Calculated properties

formula; symmetry; case; functional; remark; isotropic ¹³⁹La hyperfine coupling a [MHz]; axial ¹³⁹La hyperfine coupling b (A∥ = a + 2b) [MHz]
hexagonal La2O3; P-3m1; Al on La's site next to a vacancy of O, charge +1, spin 1/2, on the O site with 6 La at a mean 2.73 Å, about Cs symmetry, nucleus: La with 7 O at 2.35 to 2.77 Å, 3.82 Å from the atom with the most spin, mean of 2 alike; DD-PBE0 on HSE06 geometries; the isotropic part lacks core polarization; 14.5; 0.20